Task: estimate the r2SCAN meta-GGA result for tetragonal In4Mn4Nb3Ta5 in I4mm (external pressure of 7.5 GPa).
Answer: volume 16.3 A^3/atom

Task: estimate the r2SCAN-L result for In2GaYN4 in Amm2.
Answer: theoretical band gap E_g 0.32 eV

Q: What does r2SCAN meta-GGA give for tetragonal Al2CuAgTe4 in I-4?
A: The volume is 29.0 A^3/atom.

Task: estimate the PET-OMat-S (machine-learned potential) result for tetragonal AlCdAg6 in P4/mmm.
Answer: c44 38.44 GPa and Voigt-Reuss-Hill Poisson ratio ν_VRH 0.383

Task: estimate the r2SCAN meta-GGA result for rhombohedral SbAlF6 in R-3 (remark: doubtful).
Answer: c 13.98 Å

Task: estimate the PBEsol+DMFT result for hexagonal ZnMn3Ge2 in P6/mmm (same cell size and shape as Mn3SnGe2).
Answer: largest persistent d-electron local moment in the paramagnet 2.309 Bohr magnetons and maximum instantaneous local moment of a d shell 2.804 Bohr magnetons

Task: estimate the HSE06 hybrid DFT result for orthorhombic Ag4TiMg in Cmmm (ε = +1.5% along [100], all other strain components zero).
Answer: density of states within about 0.2 eV of the Fermi energy 0.343 states/eV per atom, total energy per atom referenced to zero strain 2.358 meV atom⁻¹ and uniaxial normal stress (compression negative) 2.803 GPa

Task: estimate the r2SCAN+rVV10 result for orthorhombic C2Cl4N3P in Cmcm (external pressure of 1 GPa).
Answer: volume 17.9 A^3/atom